Compound, Space group, Case, Method, Remark, Result
W3Al2N6, Cmcm, -, r2SCAN, -, shear modulus 113 GPa; Young's modulus 292 GPa
Ni16Mo6As7, Fm-3m, "(3 3 1) surface plane, spin polarisation off", r2SCAN, -, surface energy 1.70 J/m²
Hf2ON2, P1, (-311) surface, r2SCAN, -, surface energy 1.53 J/m²
IrY6O12, R-3, -, "r2SCAN (on a learned potential's structures, which DFT didn't relax again where its forces were small, with any size correction from that potential's own relaxations)", -, migration barrier for O by vacancies in all three directions 0.92 eV
BiS2, C2/m, "scheme: MBD-FI, parts: layers", HSE06+TS (on r2SCAN+rVV10's structures), -, exfoliation energy in HSE06+TS 24.2 meV/Å²
Tb2OSeF2, P63/m, -, r2SCAN, 4f levels left out, calculated band gap 3.33 eV
Pd4Sb, I4/m, (1 1 0) surface plane, r2SCAN, -, surface energy 1.30 J/m²
Li2Cu2Mg2PH4Br9, P1, -, r2SCAN, -, density 3.31 g/cm³; energy above competing phases 41 meV/atom; cohesive energy 2.92 eV/atom
NiCuZn2, P4/mmm, "(100) surface, no spin", r2SCAN, -, surface energy 1.60 J/m²
BiW2Se3SBr2Cl, P-1, (001) surface, r2SCAN, -, surface energy 0.02 J/m²
Pd5Ta3Te2, Amm2, -, r2SCAN, -, net moment 0.00 μB per atom
UAgRbTeS2, Cmcm, -, r2SCAN+rVV10, the magnetic order is undecided, largest atomic moment 1.97 μB; magnetisation 0.13 T; lead of parallel spins over the best other order 0.0 meV per magnetic atom